Computed values

Si-site C at the coincidence heterointerface of CoSi2(111) (Si termination) with Ru(0001), one solute atom per 0.86 nm², with Ru strained 2% and 2% to fit a 7:13 surface-cell match at 5.2° rotation / RPBE (remark: not checked against measurements; an idealized interface, with no sites tried inside the Ru; the solute relaxes over 1 Å off that site) / lowest segregation energy, referenced to a substitutional site in bulk CoSi2 (negative values favour segregation): -1.15 eV
Cl substituting for Si at the Σ11 (113)[1-10] symmetric tilt grain boundary in fluorite CoSi2, substituting for Si 1.1 Å from the boundary plane, one solute atom per 0.94 nm² / r2SCAN (remark: not checked against measurements; may not be fully relaxed) / segregation energy E_seg (zero: solute substituting in bulk CoSi2, negative: bound): -1.08 eV
P substituting for Co at the coincidence interface of Si-terminated CoSi2(111) with Ti(0001), replacing one Co atom 1.6 Å from the interface, one solute per 0.86 nm², 7:12 commensurate surface cells, twist angle 10.9°, in-plane strains of -2.2% and -2.2% in Ti / r2SCAN (remark: not checked against measurements; an idealized interface, with no sites tried inside the Ti; the partner has distorted; the host has moments that may be an artifact; the interface was relaxed in a higher electronic state) / segregation energy E_seg (zero: solute substituting in bulk CoSi2, negative: bound): -0.05 eV
Al substituting for Co at the coincidence interface of Si-terminated CoSi2(111) with N-terminated WC-type TaN(0001), solute on an Co site 1.0 Å from the interface, one per 0.86 nm², 7:12 cell match, 10.9° rotation, TaN strain -2.2% and -2.2% / r2SCAN (remark: not checked against measurements; an idealized interface, with no sites tried inside the TaN; a lower structure may exist; the clean interface may be only metastable) / segregation energy E_seg (zero: solute substituting in bulk CoSi2, negative: bound): -2.28 eV
Cl substituting for Si at the coincidence interface of Si-terminated CoSi2(111) with two sheets of graphene, substituting on the most open Si site, one solute atom per 1.10 nm², matched at 3:7 surface cells, rotated by 10.9°, graphene strained by 0.1% and 0.1% / r2SCAN+rVV10 (remark: not checked against measurements; an idealized interface, with no sites tried inside the graphene) / segregation energy E_seg (zero: solute substituting in bulk CoSi2, negative: bound): -3.40 eV
Co substituting for Si at the coincidence interface of Si-terminated CoSi2(111) with bcc Ta(110), one antisite defect in every 1.22 nm², 5:8 surface cells coincident, 24.7° twist, Ta lattice strained by 0.5% and -1.5% / RPBE (remark: not checked against measurements; an idealized interface, with no sites tried inside the Ta; the antisite atom relaxes over 1 Å off that site) / lowest segregation energy, referenced to a substitutional site in bulk CoSi2 (negative values favour segregation): -1.02 eV
S substituting for Co at the coincidence interface of Si-terminated CoSi2(111) with Si-terminated 3C-SiC(111), most compressed Co site, solute density 1/1.10 nm⁻², coincidence cell 9:13, twist 13.9°, ε(SiC) = 1.5%, 1.5% / r2SCAN (remark: not checked against measurements; an idealized interface, with no sites tried inside the SiC) / segregation energy E_seg (zero: solute substituting in bulk CoSi2, negative: bound): 0.68 eV
S substituting for Co at the coincidence interface of Si-terminated CoSi2(111) with N-terminated wurtzite AlN(000-1), area per solute 1.10 nm², supercell with 9:13 surface cells, rotation angle 13.9°, in-plane strains in AlN of 0.7% and 0.7% / r2SCAN (remark: not checked against measurements; an idealized interface, with no sites tried inside the AlN; the solute relaxes over 1 Å off that site) / lowest segregation energy, referenced to a substitutional site in bulk CoSi2 (negative values favour segregation): -0.80 eV